First-principles data

| Crystal | System | Theory | Remark | Fermi level below the valence band edge (undoped host with as many holes in rigid bands) [eV] | Density of states at the Fermi level (undoped host with as many holes in rigid bands) [per eV per cm³] |
|---|---|---|---|---|---|
| F-43m CdTe containing 4.5×10²⁰ cm⁻³ of Sb_Te defects (3.12% of Te sites) | ordered doping with neutral centers, lattice parameters constrained to undoped r2SCAN+rVV10 values, excluding spin-orbit coupling | HSE06 on r2SCAN geometries | not checked against measurements | 0.131 | 5.2e+21 |
| F-43m GaP containing 3.9×10²⁰ cm⁻³ of Be_Ga defects (1.56% of Ga sites) | neutral dopants arranged periodically, fixed undoped r2SCAN cell, without spin-orbit interaction | LAK on r2SCAN geometries | not checked against measurements | 0.132 | 4.5e+21 |